Formula; System; Functional; Length of the new Sn-O bond in the product [Å]; Length of the new H-O bond in the product [Å]
(101) face of α-cristobalite (SiO2) bearing 4.9 single silanols (≡Si–OH) per square nanometre; "reaction O-SnBr3* + H2O → O-SnBr2(OH)* + HBr (co-reactant's ligand exchange; following O-H* + SnBr4 → O-SnBr3* + HBr; the grafted Sn is bonded to one O of the surface), 1.63 nm² cell"; r2SCAN+rVV10; 1.95; 0.98